An ordered monolayer of the thiol C11H22S (R-SH → RS* + H*, R = undec-10-enyl, H* on a surface anion) on uncovered (110) surface of SnO₂ with the rutile structure (4.66 molecules/nm², 2 per cell) was studied in BEEF-vdW on rev-vdW-DF2 geometries (remark: not checked against measurements; sensitive to the slab's thickness), where its reaction energy per molecule relative to the uncoated surface and gas-phase molecules (negative = favorable) equals -1.50 eV. Within r2SCAN+rVV10 on rev-vdW-DF2 geometries, an ordered monolayer of the phosphonic acid C8H19O3P (R-PO(OH)2 → RPO3H* + ½ H2, R = octyl) on bare Al(111) (4.15 molecules per nm², 2 per cell) (remark: not checked against measurements; a thicker slab binds a little more weakly) is found to have a reaction energy per molecule relative to the uncoated surface and gas-phase molecules (negative = favorable) of -3.06 eV. Within optB88-vdW on rev-vdW-DF2 geometries, an ordered monolayer of the alcohol C10H5F17O (R-OH → RO* + ½ H2, R = 1H,1H,2H,2H-perfluorodecyl) on clean Au(111) (3.43 molecules/nm², 1 per cell) (remark: not checked against measurements; without the herringbone reconstruction) is found to have a reaction energy per molecule relative to the uncoated surface and gas-phase molecules (negative = favorable) of -0.33 eV. Within optB88-vdW on rev-vdW-DF2 geometries, an ordered monolayer of the carboxylic acid C8H8O2 (R-COOH → RCOO* + H*, R = benzyl, H* on a surface anion) on unmodified ZrO₂(-111) in the monoclinic phase (4.51 molecules/nm², 2 per cell) (remark: not checked against measurements) is found to have a reaction energy per molecule relative to the uncoated surface and gas-phase molecules (negative = favorable) of -2.45 eV. An ordered monolayer of the thiol C8H18S (R-SH → RS* + ½ H2, R = octyl) on bare Cu(110) (5.58 molecules per nm², 1 per cell) was studied in optB88-vdW on rev-vdW-DF2 geometries (remark: not checked against measurements; without the metal adatoms that real thiolates bind; a thicker slab binds a little more weakly), where its reaction energy per molecule relative to the uncoated surface and gas-phase molecules (negative = favorable) equals -2.37 eV. An ordered monolayer of the alcohol C18H38O (R-OH → RO* + H*, R = octadecyl, H* on a surface anion) on adsorbate-free wurtzite-structure ZnO(10-10) (4.47 molecules/nm², 3 per cell) was studied in rev-vdW-DF2 (remark: not checked against measurements; protons moved, so the layer isn't quite the equation's product), where its reaction energy per molecule relative to the uncoated surface and gas-phase molecules (negative = favorable) equals -2.84 eV and its grafting energy per unit area from the vapour onto the ungrafted surface (negative = favourable) equals -12.7 eV/nm². An ordered monolayer of the amine C12H27N (R-NH2 → RNH2*, R = dodecyl) on bare CoSi2(111), ending in a Si-Co-Si trilayer (5.47 molecules/nm², 2 per cell) was studied in r2SCAN+rVV10 on rev-vdW-DF2 geometries (remark: not checked against measurements; not every molecule is bonded to the surface), where its reaction energy per molecule relative to the uncoated surface and gas-phase molecules (negative = favorable) equals -1.21 eV. An ordered monolayer of the aminosilane C15H33NSi (O-H* + R-SiMe2(NMe2) → O-SiMe2R* + HNMe2, R = undec-10-enyl) on hydroxylated α-Al₂O₃(0001) surface with 15.3 bridging OH groups per nm² (2.56 molecules/nm², 2 per cell) was studied in BEEF-vdW on rev-vdW-DF2 geometries (remark: not checked against measurements), where its reaction energy per molecule relative to the uncoated surface and gas-phase molecules (negative = favorable) equals -0.65 eV. Within optB88-vdW on rev-vdW-DF2 geometries, an ordered monolayer of the amine C6H7N (R-NH2 → RNH2*, R = phenyl) on bare (0001) surface of θ-TaN ending in an Ta layer (3.84 molecules/nm², 2 per cell) (remark: not checked against measurements; the uncoated surface has a lower, rebuilt form; a ring has leant over, and binds through its carbons) is found to have a reaction energy per molecule relative to the uncoated surface and gas-phase molecules (negative = favorable) of -2.22 eV. Within r2SCAN+rVV10 on rev-vdW-DF2 geometries, an ordered monolayer of C6H6O (R-OH → RO* + ½ H2, R = phenyl) on clean Ni(111) (3.85 molecules/nm², 2 per cell) (remark: not checked against measurements; a ring has leant over, and binds through its carbons) is found to have a reaction energy per molecule relative to the uncoated surface and gas-phase molecules (negative = favorable) of -1.48 eV. An ordered monolayer of the carboxylic acid C7H5F9O2 (R-COOH → RCOO* + H*, R = 1H,1H,2H,2H-perfluorohexyl, H* on a surface anion) on bare AlN(10-10) (2.16 molecules per nm², 1 per cell) was studied in BEEF-vdW on rev-vdW-DF2 geometries (remark: not checked against measurements), where its reaction energy per molecule relative to the uncoated surface and gas-phase molecules (negative = favorable) equals -4.85 eV. An ordered monolayer of the thiol C6H5F9S (R-SH → RS* + H*, R = 1H,1H,2H,2H-perfluorohexyl, H* on a surface anion) on clean anatase TiO₂(101) surface (3.45 molecules/nm², 2 per cell) was studied in r2SCAN+rVV10 on rev-vdW-DF2 geometries (remark: not checked against measurements; protons moved, so the layer isn't quite the equation's product), where its reaction energy per molecule relative to the uncoated surface and gas-phase molecules (negative = favorable) equals -1.38 eV.